Computed values

intermetallic Ba3Zn4Ga2 (space group C2/m, no. 12), Al_Zn (next to 2 Ga and 1 Zn), 1 in 12 by HSE03 -> density of states within about 0.4 eV of the Fermi level 0.696 states/eV per atom
Cs2Tl3Cl5 (space group C2/m), (100) surface, 6.7 Å film by HISS (remark: doubtful: it includes the strain energy of another functional's geometry) -> surface energy 0.16 J/m²